GeInSb3S7 (P3m1) by LDA (VWN) -> hole eff. mass (directional harmonic avg.) 0.852 m_0
Pb2AsVO6 (Amm2) by DFT-PBEsol -> hole eff. mass (directional harmonic avg.) 0.557 m_0
MgCd2Zn2Te5 (Imm2), -2% biaxial strain in the (001) plane by DFT-PBEsol -> hole eff. mass (directional harmonic avg.) 0.206 m_0, energy relative to the unstrained structure 4.089 meV/atom, mean in-plane stress σ_∥ (positive = tensile) -1.016 GPa
Hf5SiN8 (F-43m) by DFT-PBEsol -> hole eff. mass (directional harmonic avg.) 0.682 m_0